First-principles data

Zn₅S₂SeTe₂ (I4̄m2) / Stillinger-Weber (force field) (remark: without LO-TO splitting) / highest phonon wavenumber at q = 0 (without LO–TO splitting) 425 cm⁻¹
TiCoSi₄ (R3̄m) / DFT-PBEsol (remark: without LO-TO splitting) / highest phonon wavenumber at q = 0 (without LO–TO splitting) 441 cm⁻¹
TiCo₈ (I4/mmm) / MEAM (force field) (remark: without LO-TO splitting) / highest phonon wavenumber at q = 0 (without LO–TO splitting) 291 cm⁻¹
HgZnSSe (Pm) / PET-MAD-S 1.6 (machine-learned potential) (remark: without LO-TO splitting) / highest phonon wavenumber at q = 0 (without LO–TO splitting) 290 cm⁻¹
Pt₆Ni₅Zn (Immm) / PET-OMat-S (machine-learned potential) (remark: without LO-TO splitting) / highest phonon wavenumber at q = 0 (without LO–TO splitting) 230 cm⁻¹
SrAg₂GaSn (Imm2) / PET-OMAD-S (machine-learned potential) (remark: without LO-TO splitting) / highest phonon wavenumber at q = 0 (without LO–TO splitting) 199 cm⁻¹
Ti2NiZn5 (I4/mmm) / DFT-PBEsol (remark: without LO-TO splitting) / highest phonon wavenumber at q = 0 (without LO–TO splitting) 314 cm⁻¹
Ba₄CuZn (P4/mmm) / DFT-PBEsol (remark: without LO-TO splitting) / highest phonon wavenumber at q = 0 (without LO–TO splitting) 113 cm⁻¹
ZrS2Br2 (C2/m) / SevenNet-0+D3(BJ) (machine-learned potential) (remark: without LO-TO splitting) / highest phonon wavenumber at q = 0 (without LO–TO splitting) 538 cm⁻¹
Ca₃Pd₂As₄ (C2/m) / MACE-MPA-0 (machine-learned potential) (remark: without LO-TO splitting) / highest phonon wavenumber at q = 0 (without LO–TO splitting) 207 cm⁻¹
CdZn₄S₄Se (I4̄m2) / PET-MAD-S 1.6 (machine-learned potential) (remark: without LO-TO splitting) / highest phonon wavenumber at q = 0 (without LO–TO splitting) 318 cm⁻¹
Cr₂Pd₆Ni (Fmmm) / PET-OMat-S (machine-learned potential) (remark: not the ground state; without LO-TO splitting) / highest phonon wavenumber at q = 0 (without LO–TO splitting) 250 cm⁻¹
MgHg₂Te₃ (Imm2) / DFT-PBEsol (remark: without LO-TO splitting) / highest phonon wavenumber at q = 0 (without LO–TO splitting) 245 cm⁻¹
Au₆Ag₂Zn₃ (C2/m) / PET-OMat-S (machine-learned potential) (remark: without LO-TO splitting) / highest phonon wavenumber at q = 0 (without LO–TO splitting) 145 cm⁻¹
SrAuP (I4̄m2) / MACE-MPA-0 (machine-learned potential) (remark: without LO-TO splitting) / highest phonon wavenumber at q = 0 (without LO–TO splitting) 278 cm⁻¹
Mg2Sc2Co (I4/mmm) / PET-OMat-S (machine-learned potential) (remark: without LO-TO splitting) / highest phonon wavenumber at q = 0 (without LO–TO splitting) 268 cm⁻¹
HfTi3C2N2 (R3m) / MACE-MPA-0 (machine-learned potential) (remark: without LO-TO splitting) / highest phonon wavenumber at q = 0 (without LO–TO splitting) 670 cm⁻¹
KIrS₂ (P3̄m1) / PET-MAD-S 1.6 (machine-learned potential) (remark: without LO-TO splitting) / highest phonon wavenumber at q = 0 (without LO–TO splitting) 319 cm⁻¹
Hf₂CrN₃ (Immm) / MACE-MPA-0 (machine-learned potential) (remark: without LO-TO splitting) / highest phonon wavenumber at q = 0 (without LO–TO splitting) 511 cm⁻¹
RuCo₂Ni₂Al₅ (Amm2) / PET-OMat-S (machine-learned potential) (remark: without LO-TO splitting) / highest phonon wavenumber at q = 0 (without LO–TO splitting) 401 cm⁻¹
TaPd₂Cu (I4/mmm) / PET-OMAD-S (machine-learned potential) (remark: without LO-TO splitting) / highest phonon wavenumber at q = 0 (without LO–TO splitting) 209 cm⁻¹
LaYIrGa (Amm2) / PET-OMat-S (machine-learned potential) (remark: without LO-TO splitting) / highest phonon wavenumber at q = 0 (without LO–TO splitting) 187 cm⁻¹
CuZn2P2O8 (P-1) / SevenNet-0 (machine-learned potential) (remark: without LO-TO splitting) / highest phonon wavenumber at q = 0 (without LO–TO splitting) 1026 cm⁻¹
Hf4SiP (P4/mcc) / PET-OMAD-S (machine-learned potential) (remark: without LO-TO splitting) / highest phonon wavenumber at q = 0 (without LO–TO splitting) 341 cm⁻¹
ZrPdAg (I4mm) / DFT-PBEsol (remark: without LO-TO splitting) / highest phonon wavenumber at q = 0 (without LO–TO splitting) 201 cm⁻¹
BaAu₂Ga₂ (I4/mmm) / PET-OMat-S (machine-learned potential) (remark: without LO-TO splitting) / highest phonon wavenumber at q = 0 (without LO–TO splitting) 148 cm⁻¹
Co2Hf3Ge4 (C2/m) / DFT (r2SCAN) (remark: without LO-TO splitting) / highest phonon wavenumber at q = 0 (without LO–TO splitting) 311 cm⁻¹
BaTa₂O₆ (barium metatantalate) (P3̄1m) / MACE-MPA-0+D3(BJ) (machine-learned potential) (remark: without LO-TO splitting) / highest phonon wavenumber at q = 0 (without LO–TO splitting) 749 cm⁻¹
ordered AlAs₀.₅Sb₀.₅ (R3̄m) / DFT-PBEsol (remark: without LO-TO splitting) / highest phonon wavenumber at q = 0 (without LO–TO splitting) 296 cm⁻¹
Fe5Pt3Pd2 (P4/mmm) / DFT-PBEsol (remark: without LO-TO splitting) / highest phonon wavenumber at q = 0 (without LO–TO splitting) 265 cm⁻¹
In5P2As3 (C2) / DFT-PBEsol (remark: without LO-TO splitting) / highest phonon wavenumber at q = 0 (without LO–TO splitting) 315 cm⁻¹
V₂Co₂Au (P4/mbm) / DFT-PBEsol (remark: without LO-TO splitting) / highest phonon wavenumber at q = 0 (without LO–TO splitting) 301 cm⁻¹